DFT results

rev-vdW-DF2 run on reaction H2* → 2 H* on Mo(110) precovered with 1.1 PhEt per nm², 1.75 nm² cell, PhEt: ethylbenzene (remark: this method missed its lab check on clean surfaces' barriers; the clean surface's cell may differ in width) finished: ΔΔE_TS (covered − clean, each vs. gas phase) = 0.00 eV
rev-vdW-DF2 run on the reaction Ru(C6H6)(chd)* + O* → Ru(cyclo[CH2CHCHCHCHCH])(C6H6)* + OH* on Ru(0001) precovered with 5.0 O per nm², 1.59 nm² cell, chd: 1,3-cyclohexadiene (remark: this method missed its lab check on clean surfaces' barriers; the clean surface's cell may differ in width) finished: ΔΔE_TS (covered − clean, each vs. gas phase) = 0.36 eV